With r²SCAN+D4, we obtain for Sb<sub>4</sub>Se<sub>3</sub> (No. 166) a formation energy of -0.18 eV/atom. With DFT-LDA, we obtain for RbSc<sub>2</sub>Br<sub>7</sub> (No. 65) a volume of 29.3 Å³/atom.